Crystal; Case; Functional; Remark; Shortest adsorbate–surface Cl–Cu distance (Cl of the adsorbate, Cu of the surface) [Å]; Shortest Hf–O distance between the molecule and an inhibitor (Hf in the molecule, O in the inhibitor) [Å]; h(Hf) of the precursor above the uppermost heavy atom of the unperturbed layer [Å]; sum of the Bader net atomic charges over the adsorbed molecule [e]
clean (111) facet of Cu; "HfCl4 adsorbed on a full inhibitor layer of acetylacetone (enol) (bound by Hacac → C5H7O2* + ½ H2; 2.7 per nm²), 1.48 nm² supercell"; r2SCAN+rVV10; the inhibitors move aside, over an unknown barrier; 2.37; 2.07; -0.9; -0.14